Calculated properties

When ordered Si$_{0.375}$Ge$_{0.625}$ [P-43m, #215] is calculated with PET-OMat-S (machine-learned potential), the shear sound speed (polycrystalline) is 3.494 km/s and the Θ$_D$ (elastic) is 407.7 K.
We ran MACE-MPA-0 (machine-learned potential) on Sb$_3$Al$_2$GaP$_2$As$_4$ [Cm, #8] and found that its shear sound speed (polycrystalline) is 2.090 km/s and its Θ$_D$ (elastic) is 239.7 K.
When the scandium indium oxide ScIn$_3$O$_6$ [R3, #146] is calculated with MACE-MPA-0 (machine-learned potential), the shear sound speed (polycrystalline) is 3.224 km/s and the Θ$_D$ (elastic) is 457.9 K.
When TaNbP2 [Pc] is calculated with PET-MAD-S 1.6 (machine-learned potential), the shear sound speed (polycrystalline) is 3.362 km/s and the Θ$_D$ (elastic) is 442.6 K.